DFT results

r²SCAN predicts that K₃Al₄(PO₄)₂F₉ (P2₁/m, no. 11) has an avg. Bader vol. (K) of 20.6 Å^3, an avg. Bader vol. (Al) of 3.1 Å^3, an avg. Bader vol. (P) of 2.7 Å^3, an avg. Bader vol. (O) of 15.4 Å^3 and an avg. Bader vol. (F) of 13.7 Å^3.

r²SCAN gives Mg₃IrPt₂ (Cmmm, no. 65) an avg. Bader vol. (Mg) of 4.9 Å^3, an avg. Bader vol. (Ir) of 25.5 Å^3 and an avg. Bader vol. (Pt) of 25.2 Å^3.

r²SCAN predicts that LaScAg₂Sn₂ (P3m1, no. 156) has an avg. Bader vol. (La) of 24.3 Å^3, an avg. Bader vol. (Sc) of 13.0 Å^3, an avg. Bader vol. (Ag) of 24.1 Å^3 and an avg. Bader vol. (Sn) of 29.8 Å^3.

r²SCAN+U predicts that RaNiOsO₆ (P312, no. 149) has an avg. Bader vol. (Ra) of 29.5 Å^3, an avg. Bader vol. (Ni) of 8.7 Å^3, an avg. Bader vol. (Os) of 9.1 Å^3 and an avg. Bader vol. (O) of 14.9 Å^3.

r²SCAN predicts that Cr₃MnAs₄ (P2/m, no. 10) has an avg. Bader vol. (Cr) of 11.3 Å^3, an avg. Bader vol. (Mn) of 11.5 Å^3 and an avg. Bader vol. (As) of 23.0 Å^3.

r²SCAN+rVV10 predicts that K₂Zr(C₂O₄)₃·2H₂O (C2/c, no. 15) has an avg. Bader vol. (K) of 19.8 Å^3, an avg. Bader vol. (Zr) of 9.9 Å^3, an avg. Bader vol. (H) of 2.0 Å^3, an avg. Bader vol. (C) of 5.2 Å^3 and an avg. Bader vol. (O) of 17.0 Å^3.

r²SCAN gives Zr₆FeS₂ (Pnnm, no. 58) an avg. Bader vol. (Zr) of 18.0 Å^3, an avg. Bader vol. (Fe) of 22.1 Å^3 and an avg. Bader vol. (S) of 21.0 Å^3.

r²SCAN predicts that RuMo₂Se₄ (P-1, no. 2) has an avg. Bader vol. (Ru) of 14.7 Å^3, an avg. Bader vol. (Mo) of 13.5 Å^3 and an avg. Bader vol. (Se) of 27.6 Å^3.

r²SCAN+rVV10 gives Li₂Ge₃I₈ (C2/m, no. 12) an avg. Bader vol. (Li) of 4.2 Å^3, an avg. Bader vol. (Ge) of 19.2 Å^3 and an avg. Bader vol. (I) of 45.5 Å^3.

r²SCAN gives Pt₅SnSi (P4/mmm, no. 123) an avg. Bader vol. (Pt) of 18.1 Å^3, an avg. Bader vol. (Sn) of 13.7 Å^3 and an avg. Bader vol. (Si) of 7.4 Å^3.

r²SCAN+rVV10 gives C₁₃H₂₀O₇ (P2₁, no. 4) an avg. Bader vol. (C) of 7.7 Å^3, an avg. Bader vol. (H) of 6.3 Å^3 and an avg. Bader vol. (O) of 14.5 Å^3.

r²SCAN predicts that Zr₄ZnIn (C2/m, no. 12) has an avg. Bader vol. (Zr) of 20.1 Å^3, an avg. Bader vol. (Zn) of 21.3 Å^3 and an avg. Bader vol. (In) of 26.7 Å^3.

r²SCAN predicts that ScIrBi (F-43m) has an avg. Bader vol. (Sc) of 11.6 Å^3, an avg. Bader vol. (Ir) of 27.8 Å^3 and an avg. Bader vol. (Bi) of 27.4 Å^3.

r²SCAN+rVV10 gives Rb₂TlPaTe₄ (P2/m, no. 10) an avg. Bader vol. (Rb) of 30.8 Å^3, an avg. Bader vol. (Tl) of 32.0 Å^3, an avg. Bader vol. (Pa) of 22.9 Å^3 and an avg. Bader vol. (Te) of 49.8 Å^3.

r²SCAN+U predicts that Tl₂Cu₃(SeO₃)₆ (P-1, no. 2) has an avg. Bader vol. (Tl) of 15.5 Å^3, an avg. Bader vol. (Cu) of 9.9 Å^3, an avg. Bader vol. (Se) of 16.6 Å^3 and an avg. Bader vol. (O) of 14.1 Å^3.

r²SCAN predicts that Ga₇AlP₈ (F-43m, no. 216) has an avg. Bader vol. (Ga) of 14.8 Å^3, an avg. Bader vol. (Al) of 6.2 Å^3 and an avg. Bader vol. (P) of 26.9 Å^3.